Computed values

## Sn3Ge5S8 (space group #8), Cm configuration, 38% heteroatomic pairs
MACE-MPA-0 (machine-learned potential) results
relative energy taking the Cm atomic ordering with 25% unlike-species pairs as zero: 1.006 meV atom⁻¹